DFT results

WMo$_2$ [Fmmm, orthorhombic] was studied in DFT (PBE), where its volume equals 15.9 Å³/atom.

A two-dimensional (2D) nanosheet of germanium disulphide was studied in DFT (PBE), where its lowest optical phonon at the zone centre (negative if imaginary) equals 123.7 cm⁻¹.

spinel zinc aluminum sulfide was studied in SevenNet-0 (machine-learned potential), where its shear modulus (Hill average) equals 38.59 GPa, its Young's modulus (Hill average) equals 100.4 GPa, its elastic constant C11 equals 116.1 GPa, its elastic constant C12 equals 68.05 GPa and its elastic constant C44 equals 53.02 GPa.

Within PBE+D3(BJ), HfTi4Se10 [P-3m1] (-1.5% biaxial strain in the (0001) plane) is found to have a lattice constant a of 3.481 Å, a lattice constant c of 29.62 Å, a density of 6.196 g/cm³, a mean distance to the nearest neighbour of 2.558 Å, a shortest distance from Hf to its first shell of neighbours of 2.626 Å and a longest distance from Hf to its first shell of neighbours of 2.626 Å.

Rb$_4$GeS$_4$ [P$\bar{4}$3m, cubic] (-4.5% biaxial strain in the (001) plane, other dimensions held) was studied in DFT (PBEsol), where its mean electron mass equals 0.47 m_e.

VMoGeSi3 [Amm2] was studied in PET-OMat-S (machine-learned potential) (remark: without LO-TO splitting), where its top optical phonon equals 385 cm-1.

Within PET-OMAD-S (machine-learned potential), Pb$_2$HfSnO$_6$ [P4/mmm, tetragonal] (at 5 GPa) is found to have a volume of 13.3 Å³/atom.

Fe$_3$InO$_6$ [R3, rhombohedral] was studied in r²SCAN+rVV10, where its theoretical band gap equals 1.45 eV.